Calculations on Pb at the In position (site 4 of 4) in trigonal In4Ga2As3Sb3 (P3m1) (1-in-12 replacement) with DFT-r2SCAN yield a lattice constant a of 4.408 Å, a lattice constant c of 21.59 Å, a mean distance from the doped site to its 4 nearest neighbours of 2.836 Å and a change in volume per atom of 1.288 %. Calculations on a sheet of Mg2VBr6 (C2/m) (2 layers) with HSE06+D3(BJ) yield a theoretical band gap of 4.20 eV.